Calculated properties

- tetragonal Ga5Fe in I4/mcm, point defect Co_Fe, 1-in-8 replacement: DFT (PBEsol) (remark: doubtful) net spin magnetic moment per cell 3.478 μ_B